Simulation summary

Ta (tantalum metal) (P42/mnm), Ir in solid solution by PBEsol on r2SCAN geometries (remark: the same calculation in r2SCAN missed its lab check) → activation energy for interstitial diffusion at equilibrium, referenced to the most stable site 4.52 eV